Within r2SCAN, Zr₄SeS (P4mm, No. 99) is found to have a shear modulus of 50 GPa and a Young's modulus of 128 GPa.
The point defect V_O⁰ in BaSr₃Mn₂Ti₂O₁₂ (P4̄m2, No. 115) (O-rich conditions) was studied in r2SCAN, where its defect formation energy equals 3.5 eV.
Within HSE06, CsAl₂Ti₂F₁₅ (C2, No. 5) is found to have a theoretical band gap of 7.2 eV.
orthorhombic ZnSiN₂ was studied in r2SCAN+rVV10, where its density equals 4.93 g/cm³, its energy above competing phases equals -213 meV/atom and its cohesive energy equals 5.04 eV/atom.
Within r2SCAN, a (012)-oriented surface of Sr₆Ge₂OS (P2₁/c, No. 14) (remark: may be polar) is found to have a surface energy of 0.7 J/m².
Within r2SCAN, Li₂MgGe (Fm3̄m, No. 225) is found to have a volume of 16 Å³ per atom.
Within r2SCAN, Zr₂₅Te₄₈ (P2/m, No. 10) is found to have a density of 5.99 g/cm³, an energy above competing phases of -2 meV/atom, a cohesive energy of 4.51 eV/atom and a states at Fermi level of 0.27 per eV per atom.
Within HSE06, as a correction to r2SCAN+rVV10, a (112̄0)-oriented surface of NaLi₅MgTe₄ (R3m, No. 160) is found to have an ionisation energy by HSE06 of 4.76 eV and an electron affinity by HSE06 of 2.75 eV.